First-principles data

Compound	Space group	System	Method	Remark	Result
Mn12Al14Pb3	P4/mmm	-	r2SCAN	-	incompressibility 72 GPa
Li4Mn2V3Sb3O16	Cm	-	r2SCAN+U	-	computed band gap Eg 0.22 eV
Hg3SiS2F6	P-3m1	-	HSE06+D3	-	computed band gap Eg 4.42 eV
palladseite (Pd17Se15)	-	-	LDA	-	elastic shear modulus 32 GPa; modulus of elasticity in tension 89 GPa
chalcopyrite MgSnSb2	-	-	r2SCAN+rVV10	-	formation energy from the elements -0.19 eV atom⁻¹
Ba3C11O2	C2/m	-	r2SCAN	-	crystal density 3.80 g/cm³; energy relative to the most stable decomposition products 6 meV/atom; energy of cohesion 6.72 eV atom⁻¹; DOS at EF 0.22 per eV per atom
NiCu12Ga3	P4/mmm	-	r2SCAN	-	formation energy from the elements -0.09 eV atom⁻¹
SrMo2Si2C	P4/mmm	(001) surface	r2SCAN	on (001), next to Si	H2 dissociated-state energy with the fragments next to each other (r2SCAN meta-GGA) -1.31 eV
KSc3Hf2N6	P-3m1	-	r2SCAN	-	volume 12.6 Å^3/atom
BaCu2O4	P4/mnc	-	r2SCAN	-	formation energy from the elements -1.39 eV atom⁻¹
Ta14Te7Se19	R3	-	r2SCAN+rVV10	-	formation energy from the elements -0.78 eV atom⁻¹
CdBeO2	I-42d	-	r2SCAN	-	magnetic moment 0.00 μB/atom